Calculated properties

r2SCAN run on amorphous multicomponent oxide with In, Ga and Zn cations in a mole ratio of 1:3:2, Ga atom (bonded to 4 O at 1.80 to 1.88 Å), defect-free, quenched sample 1 (remark: such values missed their lab check; a learned potential made the glass) finished: quadrupole coupling C_Q of ⁷¹Ga = 23.0 MHz, field-gradient asymmetry η = 0.72
r2SCAN+rVV10 run on Ti adatom on a free-standing 1H-MoS2 monolayer with a nearest-neighbour S divacancy in the top layer, at its deepest site finished: height above the sheet's mid-plane = 1.92 Å, Bader charge of Ti = 1.35 e, Hirshfeld moment of Ti = 0.05 μB, net spin moment = 0 μB, shortest Ti-S distance = 2.35 Å, shortest Ti-Mo distance = 2.54 Å
PBEsol run on C at the coincidence interface of Ru(0001) with N-terminated TiN(111), one solute atom per 1.01 nm², matched at 16:13 surface cells, rotated by 13.9°, TiN strained by 0.3% and 0.3% (remark: not checked against measurements; an idealized interface, with no sites tried inside the TiN) finished: segregation energy from an interstitial site in bulk Ru (negative if bound) (most stable site) = -0.40 eV
r2SCAN+rVV10//rev-vdW-DF2 run on surface reaction AlH(CH2CHCH2)_ads → AlH_ads + CH2CHCH2_ads at the Al/Ni-terminated (110) surface of NiAl (remark: the same calculation in rev-vdW-DF2 missed its lab check) finished: activation barrier from the adsorbed reactant = 0.66 eV
rev-vdW-DF2//r2SCAN+rVV10 run on AlMe2(OiPr) adsorbed on amorphous InGaZnO4 with 6.9 OH per nm², coverage 0.86 per nm², intact (remark: not checked against measurements; one small patch, and a learned potential made the glass; counts from the monomer, though the vapour can be largely dimers; the surface is metastable, as it has a lower form; a bond of the surface opens) finished: adsorption energy (negative if bound) = -2.62 eV
HSE06 ΔSCF on r2SCAN+rVV10 geometries run on (101) surface of α-cristobalite SiO2 with a single-silanol density of 4.9 nm⁻², C atom (in C6H18N3O3Sn; bonded to 2 H, N and O) of the adsorbed product of the step O-Sn(NMe2)3* + O3 → O-Sn(NMe2)2(NMeCH2-OOOH)* (earlier: Sn(NMe2)4 binds at O-H and loses NMe2 as HNMe2), coverage 0.61 per nm² (remark: not checked against measurements; the product may have lower forms) finished: core-level C 1s binding-energy shift (relative to C bonded to 3 H and N in gaseous Sn(NMe2)4) = 2.31 eV
transition-state theory on optB88-vdW//r2SCAN+rVV10 run on bare Ru(0001) slab, reaction Ru(PhEt)(Et-chd) → Ru(PhEt)* + Et-chd* (Ru(PhEt)(Et-chd) = (1-ethyl-1,4-cyclohexadiene)(ethylbenzene)ruthenium) at a full inhibitor layer of butylphosphonic acid (bound by BuPO3H2 → PC4H10O3* + ½ H2; 5.7 per nm²), less one molecule per cell,, 1.57 nm² cell, gas at 10 Pa (remark: not checked against measurements; from a constrained structure, not a true saddle; its electronic state is in doubt; the final products' energy is unknown; the inhibitors move aside, over an unknown barrier; the reference layer relaxed to a lower form; with estimated vibrations) finished: log10 of the net rate per site in s⁻¹, ignoring competing reactions (150 °C) = -84.2, log10 of the net rate per site in s⁻¹, ignoring competing reactions (250 °C) = -68.2, log10 of the net rate per site in s⁻¹, ignoring competing reactions (350 °C) = -57.2
LAK run on SrSn [Cmcm], r2SCAN structure, axes c < a < b finished: ballistic conductance per area (across the (111) plane) = 0.192 ×10¹⁵ S/m²
r2SCAN+rVV10 run on amorphous Al2O3 surface bearing 7.2 OH groups per nm², (benzene)(1,3-cyclohexadiene)ruthenium adsorbed, 1.11 nm² cell (remark: not checked against measurements; includes a surface proton's move; one patch of a glass that a learned potential made; the slab has a lower form) finished: molecular adsorption energy (negative if bound) = -0.98 eV
PBEsol run on B2 HfRu [Pm-3m], r2SCAN structure finished: product ρλ of resistivity and mean free path (constant mean free path) = 21.7 ×10⁻¹⁶ Ω m²
PBE0-D3(BJ) run on gaseous [NiBr2]2 (remark: a ground state's spin is unsure) finished: shortest Ni-Br distance (centre to ligand) = 2.218 Å, longest Ni-Br distance (centre to ligand) = 2.380 Å, intrinsic atomic orbital charge on the central Ni = 1.05 e, Bader charge on the central Ni = 0.96 e, distance between the two central atoms = 3.194 Å
HSE06 run on beta-silicon nitride [P6_3/m, #176], pair made of oxygen incorporated on the nitrogen sublattice and carbon incorporated on the silicon sublattice (ON–CSi), in its lowest form at each charge (remark: not checked against measurements) finished: change in formation energy at a hydrostatic volume change of -1.5% (charge +1, Fermi level at the valence band top) = -152 meV, change in formation energy at a hydrostatic volume change of +1.5% (charge +1, Fermi level at the valence band top) = 139 meV, change in formation energy at -2% biaxial strain in the (001) plane (charge +1, Fermi level at the valence band top) = -80 meV, change in formation energy at +2% biaxial strain in the (001) plane (charge +1, Fermi level at the valence band top) = -27 meV, change in formation energy at -1% strain under uniaxial stress along [100] in the most favourable orientation (charge +1, Fermi level at the valence band top) = -107 meV, change in formation energy at +1% strain under uniaxial stress along [100] in the most favourable orientation (charge +1, Fermi level at the valence band top) = -61 meV